First-principles data

Within GGA-PBEsol, neutral cobalt on the yttrium site (Co_Y) in Al3CoSn2Y3 [P31m] (27-atom supercell) is found to have a DOS within ~0.4 eV of EF of 0.468 states/eV per atom, a spin polarization P close to the Fermi level of -16.94 %, a net magnetic moment of the simulation cell (spin only) of 1.8 μB and a largest single-site spin moment (m_max) of 1.435 μB. Ba5Al6 [P-6m2] was studied in rev-vdW-DF2, where its DOS within ~0.4 eV of EF equals 0.686 states/eV per atom. Within r²SCAN, Pd3Si4 [C2/m] is found to have a DOS within ~0.4 eV of EF of 0.311 states/eV per atom. CoFeNi3 [Cm] was studied in optB86b-vdW, where its DOS within ~0.4 eV of EF equals 1.097 states/eV per atom, its spin polarization P close to the Fermi level equals -60.62 % and its largest single-site spin moment (m_max) equals 2.654 μB. GeSi3C3Sn [P1] was studied in GGA-PBEsol, where its DOS within ~0.4 eV of EF equals 0.175 states/eV per atom. A neutral vacancy on the titanium sublattice (V_Ti) (6-fold site) in AsC2Ti3 [P63/mmc] (48-atom supercell) was studied in r²SCAN, where its DOS within ~0.4 eV of EF equals 0.396 states/eV per atom. Mg5Ni [P-62m] was studied in r2SCAN+rVV10, where its DOS within ~0.4 eV of EF equals 0.423 states/eV per atom. Within r²SCAN, a substitutional cadmium impurity at the aluminum site (Cd_Al) in AgAlCu2S4 [I-42m] (1 out of 4) is found to have a DOS within ~0.4 eV of EF of 0.650 states/eV per atom. A substitutional palladium impurity at the platinum site (Pd_Pt) in CaGa6Pt [P4/mmm] (1 out of 4) was studied in r²SCAN, where its DOS within ~0.4 eV of EF equals 0.270 states/eV per atom. Ge substituting for In in Y6PtIn2 [P-62m] (1 in 6) was studied in mBEEF, where its DOS within ~0.4 eV of EF equals 1.230 states/eV per atom. A substitutional rhenium impurity at the tungsten site (Re_W) in WC-type NW (1 out of 18) was studied in r²SCAN, where its DOS within ~0.4 eV of EF equals 0.412 states/eV per atom. Within PBEsol+U, a neutral O vacancy (next to 1 Ta and 1 Ti) in Sr3Ta2TiO9 [P-3m1] (30-atom cell) is found to have a DOS within ~0.4 eV of EF of 0.296 states/eV per atom. Au substituting for Rh (next to 2 Al and 10 Rh) in Rh7Al [Fm-3m] (1 in 28) was studied in HSE03, where its DOS within ~0.4 eV of EF equals 0.700 states/eV per atom. Neutral hydrogen in an interstitial position (H_i) in Hf6NiSe2 [P31m] (27-atom supercell) was studied in r2SCAN+rVV10, where its DOS within ~0.4 eV of EF equals 0.539 states/eV per atom. Within GGA-PBEsol, AgCo2Cu [I4/mmm] is found to have a DOS within ~0.4 eV of EF of 1.135 states/eV per atom, a spin polarization P close to the Fermi level of -73.23 % and a largest single-site spin moment (m_max) of 1.731 μB. Within LDA, Ag4GaMg4Zn7 [C2] (dopants far apart) is found to have a DOS within ~0.4 eV of EF of 0.294 states/eV per atom. Within HISS, a substitutional zirconium impurity at the scandium site (Zr_Sc) (next to 2 Cu and 10 Ga) in Cu2Ga9Sc3 [C2/m] (1 out of 6) is found to have a DOS within ~0.4 eV of EF of 0.257 states/eV per atom. Pt substituting for Co (next to 6 Co, 3 Cu and 5 Ti) in Ti3Co4Cu [R-3m] (1 in 16) was studied in r2SCAN+rVV10, where its DOS within ~0.4 eV of EF equals 0.597 states/eV per atom, its spin polarization P close to the Fermi level equals 11.79 %, its net magnetic moment of the simulation cell (spin only) equals 6.772 μB and its largest single-site spin moment (m_max) equals 1.171 μB. Within optB88-vdW, Pb substituting for Ir in IrCuAl2 [Cmme] (25% Pb) is found to have a DOS within ~0.4 eV of EF of 0.302 states/eV per atom. A substitutional boron impurity at the carbon site (B_C) (site 6 of 6) in Al2C6HfNb7 [P3m1] (x_B = 4.17%) was studied in rMS-RPBEl, where its DOS within ~0.4 eV of EF equals 0.231 states/eV per atom. Within r2SCAN+SOC, AsGaInN [Pmm2] is found to have a DOS within ~0.4 eV of EF of 0.140 states/eV per atom. A neutral Zr vacancy (15-fold site) in Zr3AlO [Cmcm] (30-atom cell) was studied in HSE, where its DOS within ~0.4 eV of EF equals 0.484 states/eV per atom. Within HSE, Ta substituting for Nb (site 3 of 3) in a sheet of Nb3ReSe8 (1 in 9) (remark: doubtful: the cell isn't fully relaxed) is found to have a DOS within ~0.4 eV of EF of 0.082 states/eV per atom, a spin polarization P close to the Fermi level of -11.35 %, a net magnetic moment of the simulation cell (spin only) of 6 μB and a largest single-site spin moment (m_max) of 0.685 μB. D019 SnTi3 [P63/mmc] was studied in rMS-RPBEl, where its DOS within ~0.4 eV of EF equals 1.146 states/eV per atom. MoTa3W2 [Pm] was studied in MS0, where its DOS within ~0.4 eV of EF equals 0.730 states/eV per atom. Pt7Sr3Zn2 [C2/m] was studied in HSE, where its DOS within ~0.4 eV of EF equals 0.329 states/eV per atom. Within r²SCAN, Sc15RuN16 [Im-3m] is found to have a DOS within ~0.4 eV of EF of 0.150 states/eV per atom, a spin polarization P close to the Fermi level of -60.70 % and a largest single-site spin moment (m_max) of 0.634 μB. A substitutional antimony impurity at the zinc site (Sb_Zn) in GeH6Zn [R-3] (1 out of 4) was studied in GGA-PBEsol, where its DOS within ~0.4 eV of EF equals 0.130 states/eV per atom. Within r²SCAN, a substitutional gold impurity at the cobalt site (Au_Co) in Al9Co2Sr [P6/mmm] (1 out of 4) is found to have a DOS within ~0.4 eV of EF of 0.250 states/eV per atom. Within BLYP, BaCaPd10 [Pmmm] is found to have a DOS within ~0.4 eV of EF of 0.852 states/eV per atom. Within GGA-PBEsol, EuGe2-type BaSi2 is found to have a DOS within ~0.4 eV of EF of 0.382 states/eV per atom. Within GFN1-xTB (tight binding), C3Si7 [Cm] is found to have a DOS within ~0.4 eV of EF of 0.098 states/eV per atom.